Calculated properties

compound  system  functional  remark  total ionisation cross section σ_ion for 8 eV electrons [Å²]  total ionisation cross section σ_ion for 10 eV electrons [Å²]  total ionisation cross section σ_ion for 12 eV electrons [Å²]  total ionisation cross section σ_ion for 15 eV electrons [Å²]  total ionisation cross section σ_ion for 20 eV electrons [Å²]  total ionisation cross section σ_ion for 30 eV electrons [Å²]
gaseous AlMe2  name: dimethylaluminium  binary-encounter-Bethe (BEB) theory on Hartree-Fock orbitals with an ωB97M-V threshold  not checked against measurements  0.302  0.798  1.36  2.37  4.78  7.69
gaseous AlH(iBu)  name: hydrido(isobutyl)aluminium  binary-encounter-Bethe (BEB) theory on Hartree-Fock orbitals with an ωB97M-V threshold  not checked against measurements  0.272  0.771  1.37  2.89  6.28  10.9
gaseous Co(NMe2)  name: (dimethylamido)cobalt  binary-encounter-Bethe (BEB) theory on Hartree-Fock orbitals with an ωB97M-V threshold  not checked against measurements; its ionization threshold is unsure; Hartree-Fock's electronic state may differ from DFT's; a ground state's spin is unsure; spin-contaminated  0.350  1.05  1.77  2.90  5.09  8.23
gaseous Ni(PF3)  name: (trifluorophosphine)nickel  binary-encounter-Bethe (BEB) theory on Hartree-Fock orbitals with an ωB97M-V threshold  not checked against measurements; its ionization threshold is unsure; Hartree-Fock's electronic state may differ from DFT's  0.0217  0.170  0.522  1.09  2.12  4.54